A surface Ru atom (bonded to 9 Ru, and to B and Cl of the adsorbate; 0.1 Å above the adsorbate-free surface's top heavy atom; one of 3 alike) beside the adsorbed product of the step BCl3 → BCl2* + Cl* on bare Ru(0001) (coverage 0.99 per nm²) was studied in r²SCAN on r²SCAN+rVV10 geometries (remark: the product may have lower forms), where its ground-state Bader charge of Ru equals 0.06 e and its QTAIM charge of Ru in the presence of the core hole, including the hole's charge equals -0.23 e.
Within r²SCAN on r²SCAN+rVV10 geometries, a surface Ru atom (bonded to 6 Al and 4 Ru, and to 2 Cl of the adsorbate; 0.2 Å above the adsorbate-free surface's top heavy atom) beside reacted SnCl4 (split into Cl2Sn (on Ru) and 2 × Cl (on Al and Ru)) on pristine RuAl(110) (adsorbate coverage of 1.00 per nm²) (remark: other products may be lower) is found to have a ground-state Bader charge of Ru of -1.17 e and a QTAIM charge of Ru in the presence of the core hole, including the hole's charge of -1.09 e.